Computed values

Compound, Symmetry, Functional, Remark, Net moment [μB/atom]
Cu2O7Sr4, P2_1/c, r2SCAN+U+rVV10, -, 0.00
PbPt2Te3, P-3m1, optB86b-vdW, -, 0.00
ullmannite-type IrSbSe, P213, r2SCAN+rVV10, -, 0.00
OSc3Sn, P4/mbm, r2SCAN+rVV10, -, 0.00
NNi2Ta4, Fd-3m, DFT-r2SCAN, -, 0.00
BaSr2Zn4, Immm, DFT-r2SCAN, -, 0.00
Ga3Rh4Tb2, Cmce, DFT-r2SCAN, 4f moments left out, 0.00
CaO4Rh2, Pnma, r2SCAN+rVV10, -, 0.00
Lu2MoO6, C2/c, DFT-r2SCAN, -, 0.00
O4VZr, P2/c, DFT-r2SCAN, -, 0.00
Ga4O9Sr3, Cmm2, r2SCAN0, -, 0.00
Ta3AlB8, P6/mmm, DFT-r2SCAN, -, 0.00
MgO10V4, Amm2, r2SCAN+U, -, 0.00
BCaGa9O18Zr, P6_3/m, DFT-r2SCAN, -, 0.00
C2Cs2O6Sr, R-3m, DFT-HSE06, -, 0.00
B4Cr3Mn2Ti, Amm2, DFT-r2SCAN, -, 0.00
Hg2Te3Zn, Cc, r2SCAN+rVV10, -, 0.00
CuLaO2, P3m1, DFT-r2SCAN, -, 0.00
AuGeTe, P-3m1, r2SCAN+D4, -, 0.00
Sc5Se2Si2, Cmce, DFT-r2SCAN, -, 0.25
Co7Nb6 mu phase, -, r2SCAN+rVV10, -, 0.00
HfSnY, I4/mmm, DFT-r2SCAN, -, 0.49
YZr2N3, I4/mmm, DFT-r2SCAN, -, 0.00
ordered Zr0.75Ti0.25O2, I-42m, r2SCAN+rVV10, -, 0.00
Ag2Ba, Imma, DFT-r2SCAN, -, 0.00
Rh3Tl2S2, R-3m, DFT-r2SCAN, -, 0.00
HfRh2, Pnma, DFT-r2SCAN, -, 0.00
Mg3Zr5, Pmm2, DFT-r2SCAN, -, 0.00
MgZn2, I4_1/amd, DFT-r2SCAN, -, 0.00
BiRhSr, P2_1/c, DFT-r2SCAN, -, 0.00
CuTi2O5, C2/c, DFT-r2SCAN, -, 0.00
C3Ti2Zr2, C2/m, DFT-r2SCAN, -, 0.00